Computed values

Formula, Space group, System, Method, Remark, ⁴⁵Sc HFC principal component Aii (smallest by absolute value) [MHz], Scandium-45 principal hyperfine parameter of second-largest magnitude [MHz], Principal ⁴⁵Sc hyperfine coupling constant (largest in magnitude) [MHz], Core-polarisation contribution to A_iso(⁴⁵Sc) [MHz]
GaN, -, "Sc(Ga)-Fe(Ga) complex, charge 0, spin 5/2, about C1 symmetry, nucleus: Sc with 4 N at 2.05 to 2.07 Å, part of the defect, 3.21 Å from the atom with the most spin", HSE06, transition-metal guests' couplings missed their lab check, 2.76, 4.07, 4.59, -0.53
MgO, Fm-3m, "Sc on Mg's site next to Ti on Mg's site, charge 0, spin 3/2, about C2v symmetry, nucleus: Sc with 6 O at 2.12 to 2.22 Å, part of the defect, 2.71 Å from the atom with the most spin", HSE06, "transition-metal guests' couplings missed their lab check; the orbital term is left out, and may be large", 6.47, -7.49, -16.1, -25.8